Computed values

In6AlPAs6 (#1), neutral P self-interstitial (P_i), supercell of 28 atoms by DFT (r2SCAN) -> net magnetic moment of the simulation cell (spin only) 1 μ_B, maximum local spin moment 0.300 μ_B
defect chalcopyrite CdAl2Te4 (I-4), Zn substituting for Al (site 2 of 2), 1 in 10 by DFT (PBE) (remark: doubtful) -> net magnetic moment of the simulation cell (spin only) 0.181 μ_B, maximum local spin moment 0.013 μ_B
AlAs (I-4m2), Sn substituting for As, under +1.5% of biaxial strain in the (001) plane, 1 in 27 by DFT (PBE) (remark: doubtful: the moment doesn't fit the electron count, so bands are partly filled on this k-mesh) -> net magnetic moment of the simulation cell (spin only) 0.749 μ_B, maximum local spin moment 0.097 μ_B
BaSr2Ti3O9 (#65), neutral O-site vacancy (VO) (site 2 of 4), supercell of 30 atoms by DFT (PBE) (remark: doubtful: the moment doesn't fit the electron count, so bands are partly filled on this k-mesh) -> net magnetic moment of the simulation cell (spin only) 1.188 μ_B, maximum local spin moment 0.127 μ_B
Mg2ZnO3 (#10), Au atom occupying a Zn lattice site (AuZn), substituted fraction x = 1/8 by PBE+D3(BJ) -> net magnetic moment of the simulation cell (spin only) 1 μ_B, maximum local spin moment 0.452 μ_B
Li2BaSrF6 (P4/mmm), Cd substituting for Li, 12.5% Cd by DFT-LDA -> net magnetic moment of the simulation cell (spin only) 1 μ_B, maximum local spin moment 0.349 μ_B
InAlPAs (#6), neutral P-site vacancy (VP) (site 1 of 3), supercell of 24 atoms by DFT (r2SCAN) -> net magnetic moment of the simulation cell (spin only) 0.924 μ_B, maximum local spin moment 0.071 μ_B
NaInSe2 (#166), Ti atom occupying an In lattice site (TiIn), with 25% titanium by DFT (r2SCAN) (remark: doubtful) -> net magnetic moment of the simulation cell (spin only) 0.999 μ_B
ordered VCl1.5Br1.5, S atom occupying a Cl lattice site (S_Cl) in a sheet, with 16.7% sulfur by DFT (r2SCAN) -> net magnetic moment of the simulation cell (spin only) 7 μ_B, maximum local spin moment 1.740 μ_B
WSeTe, Nb atom occupying a W lattice site (NbW) in a sheet, with 14.3% niobium by DFT (PBE) (remark: doubtful: the moment doesn't fit the electron count, so bands are partly filled on this k-mesh) -> net magnetic moment of the simulation cell (spin only) 0.556 μ_B, maximum local spin moment 0.096 μ_B
hexagonal La2O3, Gd atom occupying a La lattice site (GdLa), substituted fraction x = 1/12 by DFT (PBE) -> net magnetic moment of the simulation cell (spin only) 7 μ_B, maximum local spin moment 6.772 μ_B
VO2 (Pnma), N substituting for O (2-fold site), 1 in 16 by DFT (PBEsol) -> net magnetic moment of the simulation cell (spin only) 6.916 μ_B, maximum local spin moment 0.712 μ_B
ordered AlSb0.5P0.5 (#115), neutral P-site vacancy (VP), supercell of 32 atoms by revTPSS (remark: doubtful) -> net magnetic moment of the simulation cell (spin only) 0.255 μ_B, maximum local spin moment 0.010 μ_B
MgTiN2 (#62), S atom occupying a N lattice site (SN) (next to 2 Mg and 3 Ti), substituted fraction x = 1/16 by DFT (PBEsol) (remark: doubtful) -> net magnetic moment of the simulation cell (spin only) 0.000 μ_B, maximum local spin moment 0.000 μ_B
monoclinic SrC2, neutral C-site vacancy (VC), supercell of 24 atoms by DFT (r2SCAN) -> net magnetic moment of the simulation cell (spin only) 2 μ_B
GeC7 (#215), neutral H interstitial (H_i), supercell of 64 atoms by DFT-LDA -> net magnetic moment of the simulation cell (spin only) 1 μ_B, maximum local spin moment 0.328 μ_B
ordered GaTe0.5Se0.5 (#187), neutral Ga-site vacancy (VGa) (next to 1 Ga and 3 Te), supercell of 32 atoms by PBE+D3(BJ) (remark: doubtful) -> net magnetic moment of the simulation cell (spin only) 0.333 μ_B, maximum local spin moment 0.071 μ_B
K2Sn2O3 (#199), neutral K-site vacancy (VK), supercell of 28 atoms by DFT (PBEsol) (remark: doubtful) -> net magnetic moment of the simulation cell (spin only) 0.479 μ_B, maximum local spin moment 0.027 μ_B
orthorhombic BaTiO3, vanadium atom occupying a Ti lattice site, substituted fraction x = 1/6 by PBEsol+U -> net magnetic moment of the simulation cell (spin only) 1 μ_B, maximum local spin moment 0.941 μ_B
ordered Sc0.5Al0.5N (#33), neutral Al-site vacancy (VAl), supercell of 32 atoms by DFT (PBEsol) -> net magnetic moment of the simulation cell (spin only) 0.998 μ_B, maximum local spin moment 0.226 μ_B
RuSe2 (#58), I atom occupying a Se lattice site (ISe), with 6.25% iodine by rev-vdW-DF2 (remark: doubtful: the moment doesn't fit the electron count, so bands are partly filled on this k-mesh) -> net magnetic moment of the simulation cell (spin only) 0.686 μ_B, maximum local spin moment 0.106 μ_B
K3Ta2NbO9 (P4/mmm), neutral F interstitial, 30-atom cell by DFT (PBEsol) -> net magnetic moment of the simulation cell (spin only) 1 μ_B, maximum local spin moment 0.477 μ_B
HfZrO4 (I-4m2), F substituting for O (next to 1 Hf and 2 Zr), 25% F by LAK -> net magnetic moment of the simulation cell (spin only) 0.977 μ_B, maximum local spin moment 0.695 μ_B
zinc-blende GaN (F-43m), Sn substituting for N, 1 in 27 by DFT (PBEsol) (remark: doubtful) -> net magnetic moment of the simulation cell (spin only) 0.317 μ_B, maximum local spin moment 0.058 μ_B